DFT results

* Fm-3m Pt(111) on P63/mmc MoSe2(0001): r2SCAN+rVV10 (remark: this method failed a lab check: work of separation) work of separation 1.18 J/m^2
* ZnSe(110)/Sb$_{2}$S$_{3}$(100) stack: r2SCAN+rVV10 work of separation 0.254 J/m^2, shortest nearest-neighbour distance across the interface 2.53 angstrom, interfacial dipole 0.950 eV
* P6/mmm TaB2(0001) on Cmcm CaSO4(001): r2SCAN+rVV10 with HSE06 band edges (remark: this method failed a lab check: a barrier's change between two metals on one substrate) electron Schottky barrier 3.48 eV, hole Schottky barrier 4.74 eV
* NdRhO$_{3}$(100)/CuInS$_{2}$(110) stack: r2SCAN+rVV10 work of separation 1.76 J/m^2, shortest nearest-neighbour distance across the interface 2.18 angstrom, interfacial dipole -0.346 eV
* RbLuO$_{2}$(10-14)/Y$_{3}$TaO$_{7}$(110) stack: r2SCAN+rVV10 work of separation 1.23 J/m^2, shortest nearest-neighbour distance across the interface 2.18 angstrom, interfacial dipole -2.28 eV
* Ir$_{3}$Si(001)/trigonal La$_{2}$O$_{3}$(01-11) stack: r2SCAN+rVV10 (remark: this method failed a lab check: work of separation) work of separation 1.54 J/m^2
* ScIr3B in Pm-3m: DFT-PBEsol magnetization M 0.00 Bohr magnetons per atom
* AlP(110) deposited on Sb$_{2}$Te$_{3}$(0001): r2SCAN+rVV10 with HSE06 band edges valence band step from Sb$_{2}$Te$_{3}$ to AlP -0.674 eV, conduction band step from Sb$_{2}$Te$_{3}$ to AlP 1.38 eV
* Cu$_{3}$Al(021)/BaZrN$_{2}$(001) stack: r2SCAN+rVV10 (remark: this method failed a lab check: work of separation) work of separation 1.56 J/m^2
* P21/c Ba3As14(011) on P-3m1 La2O2Se(0001): r2SCAN+rVV10 work of separation 0.284 J/m^2, shortest nearest-neighbour distance across the interface 2.68 angstrom, interfacial dipole 0.299 eV
* Ti$_{3}$In/amorphous ZrO$_{2}$ gate stack: DFT (r2SCAN) (remark: a learned potential made the glass) separated-electrode WF 3.54 eV, work of adhesion W$_{ad}$ for rigid separation 3.43 J/m^2
* Mo0.75W0.25Se2 on GaTe: r2SCAN+rVV10 with HSE06 band edges conduction band step from GaTe to Mo$_{0.75}$W$_{0.25}$Se$_{2}$ -0.199 eV
* Ta(110)/ZnSe(110) stack: r2SCAN+rVV10 (remark: this method failed a lab check: work of separation) work of separation 2.25 J/m^2
* Hf$_{2}$Te(001)/SrGa$_{4}$O$_{7}$(110) stack: r2SCAN+rVV10 shortest nearest-neighbour distance across the interface 1.92 angstrom, interfacial dipole 0.190 eV
* Ni(111) deposited on Ta-terminated tungsten carbide-type TaN(10−12): r2SCAN+rVV10 work of separation 4.47 J/m^2, min(W$_{sep}$, 2γ_metal) 4.47 J/m^2, equilibrium contact angle 36.0 °, interface spacing 1.78 angstrom
* Au on Si(100): DFT (r2SCAN) interfacial energy per unit area (γ$_{int}$) 0.428 J/m^2